Computed values

* AgAsO3 (R-3): DFT-r2SCAN electrons per atom (filled shells, Ag 4d) 9.9, band centre from the valence band top (filled shells, Ag 4d) -1.65 eV, electrons per atom (filled shells, As 4s) 0.7, band centre from the valence band top (filled shells, As 4s) -10.50 eV, electrons per atom (filled shells, As 4p) 1.2, band centre from the valence band top (filled shells, As 4p) -6.37 eV
* Mg8AuZn2 (Immm): DFT-r2SCAN mean Bader charge (Mg) 1.41 e, mean Bader charge (Au) -4.36 e, mean Bader charge (Zn) -3.46 e
* VFeNiIr (Pmmm): DFT-r2SCAN elastic constant (C44) 172 GPa, elastic constant (C55) 188 GPa, elastic constant (C66) 149 GPa
* YScAu$_{4}$Al$_{2}$ (R-3m): DFT-r2SCAN states at Fermi level with spin-orbit coupling 0.38 per eV per atom
* Sc4NiRh3 (P4/mmm): DFT-r2SCAN plasma frequency 4.41 eV, rms Fermi velocity 5.06 ×10⁵ m/s, resistivity times mean free path 14.0 ×10⁻¹⁶ Ω m², lowest plasma frequency 3.74 eV, highest plasma frequency 5.51 eV, resistivity times mean free path along best axis 9.73 ×10⁻¹⁶ Ω m²
* Y6InAl5 (Immm): DFT-r2SCAN reflectance (450 nm) 60 %, reflectance (550 nm) 62 %, reflectance (633 nm) 62 %, reflectance (650 nm) 62 %
* SrEuAuBi (F-43m): r2SCAN+rVV10 magnetic moment 1.8 μB/atom
* Li2FeF4 (P21/c): r2SCAN+U nearest neighbours (Li–F) 1.86 Å, nearest neighbours (Fe–F) 2.01 Å